Simulation summary

formula, space group, system, method, average nearest-neighbor distance [angstrom], vertical distance between the film's topmost and bottommost nuclei [angstrom], shortest interatomic distance [angstrom]
ordered In0.5Ga0.25Al0.25As0.75P0.25(010) slab, Cm, 8.2 Å slab, GGA-PBEsol, 2.442, 6.821, 2.326